Task: estimate the r2SCAN+rVV10 result for an I atom (bonded to Hf; one of 4 alike) of intact adsorbed HfI4 on dimerized Si(100) (2×1) fully covered by OH/H pairs, one per dimer, with the OH groups in line along one side of the row (coverage 0.85 per nm²).
Answer: bond distance R(I–Hf) 2.69 Å and height z (z = 0 at the top heavy atom of the adsorbate-free surface) 4.5 Å

Q: What does r2SCAN+rVV10 give for an I atom (bonded to Hf, and to Ir of the surface; one of 3 alike) of intact adsorbed HfI4 on clean Ir(111) (coverage 0.98 per nm²) (remark: partly dissociated, with a bond stretched by over 18%; at best metastable, as a reacted form is lower)?
A: The bond distance R(I–Hf) is 2.82 Å, the I(adsorbate)-Ir(surface) bond distance is 2.80 Å and the height z (z = 0 at the top heavy atom of the adsorbate-free surface) is 2.9 Å.